DFT results

r²SCAN predicts that Y$_{4}$NS$_{3}$ (I4/mmm, no. 139) has an area fraction of {001} facets in the Wulff shape of 30.1 %. r²SCAN predicts that BaAg$_{2}$O$_{2}$ (I4$_{1}$/amd, no. 141) has an area fraction of {001} facets in the Wulff shape of 0.0 %. PBEsol gives NiAs-type vanadium phosphide (face: (0 0 1)) an area fraction of {001} facets in the Wulff shape of 1 %. r²SCAN gives Al$_{8}$Ge (I4/mmm, no. 139) an area fraction of {001} facets in the Wulff shape of 1.9 %. r²SCAN gives Ruddlesden–Popper Sr$_{3}$Ti$_{2}$O$_{7}$ (I4/mmm, no. 139) an area fraction of {001} facets in the Wulff shape of 40.4 %. r²SCAN predicts that CoBe$_{3}$ (I4/mmm, no. 139) has an area fraction of {001} facets in the Wulff shape of 11.3 %. r²SCAN gives CeRuPN (P4/nmm, no. 129) an area fraction of {001} facets in the Wulff shape of 13 %. r²SCAN gives BiSc$_{2}$O$_{2}$ (I4/mmm, no. 139) an area fraction of {001} facets in the Wulff shape of 9 %. r2SCAN+rVV10 gives YZnSn$_{2}$ (P4/nmm, no. 129) (face: (0 0 1)) an area fraction of {001} facets in the Wulff shape of 1 %. r²SCAN predicts that CoZn$_{3}$ (I4/mmm, no. 139) has an area fraction of {001} facets in the Wulff shape of 6 %. r²SCAN predicts that SmUN$_{2}$ (P4/mmm, no. 123) has an area fraction of {001} facets in the Wulff shape of 32.3 %. r2SCAN+rVV10 predicts that Ag2HgSiTe4 (I-42m) has an area fraction of {001} facets in the Wulff shape of 13.5 %. r2SCAN+rVV10 predicts that La$_{2}$Y$_{2}$O (P4/mmm, no. 123) has an area fraction of {001} facets in the Wulff shape of 8.3 %. r2SCAN+rVV10 gives YCuSb$_{2}$ (P4/nmm, no. 129) an area fraction of {001} facets in the Wulff shape of 7.7 %. r2SCAN+rVV10 predicts that Ag$_{2}$CdSiTe$_{4}$ (I$\bar{4}$2m, no. 121) has an area fraction of {001} facets in the Wulff shape of 17.5 %. r2SCAN+rVV10 predicts that CuAu-ordered GaAs$_{0.5}$P$_{0.5}$ (P$\bar{4}$m2, no. 115) has an area fraction of {001} facets in the Wulff shape of 0.0 %. r2SCAN+rVV10 predicts that Ag$_{3}$SnSe$_{4}$ (I$\bar{4}$2m, no. 121) has an area fraction of {001} facets in the Wulff shape of 13.8 %. r2SCAN+rVV10 gives CuAu-ordered Ga2SbAs (P-4m2) an area fraction of {001} facets in the Wulff shape of 0.0 %. PBEsol predicts that Ti$_{8}$Nb$_{2}$CrSb$_{5}$ (I422, no. 97) (face: (0 0 1)) has an area fraction of {001} facets in the Wulff shape of 1.9 %. r2SCAN+rVV10 predicts that Ga2BiAs (P-4m2) has an area fraction of {001} facets in the Wulff shape of 0.0 %. r2SCAN+rVV10 gives ordered Cd$_{0.5}$Zn$_{0.5}$Se (P$\bar{4}$m2, no. 115) an area fraction of {001} facets in the Wulff shape of 1.7 %. r²SCAN gives SrCu2O2 (I41/amd) an area fraction of {001} facets in the Wulff shape of 0.0 %. r²SCAN gives SrIrGe3 (I4mm) an area fraction of {001} facets in the Wulff shape of 0.0 %. r2SCAN+rVV10 gives KPt$_{2}$In$_{2}$ (I4/mmm, no. 139) an area fraction of {001} facets in the Wulff shape of 4.2 %. r²SCAN gives CeIrGeO (P4/nmm, no. 129) an area fraction of {001} facets in the Wulff shape of 4.6 %. r2SCAN+rVV10 gives RbGaSn$_{3}$ (I4mm, no. 107) an area fraction of {001} facets in the Wulff shape of 3.8 %. r2SCAN+rVV10 gives NaZn$_{2}$GaSe$_{4}$ (I$\bar{4}$2m, no. 121) an area fraction of {001} facets in the Wulff shape of 1.2 %. r2SCAN+rVV10 gives BaMg$_{2}$In$_{2}$ (I4/mmm, no. 139) an area fraction of {001} facets in the Wulff shape of 0.7 %. r²SCAN gives HfTiN2 (P4/mmm) an area fraction of {001} facets in the Wulff shape of 32.5 %. r2SCAN+rVV10 gives NbSe4 (P4/mcc) an area fraction of {001} facets in the Wulff shape of 0.0 %. r²SCAN predicts that LaCu$_{2}$Sn$_{2}$ (P4/nmm, no. 129) has an area fraction of {001} facets in the Wulff shape of 2.4 %. r²SCAN predicts that Y$_{2}$SiTe (I4$_{1}$/amd, no. 141) has an area fraction of {001} facets in the Wulff shape of 21.5 %.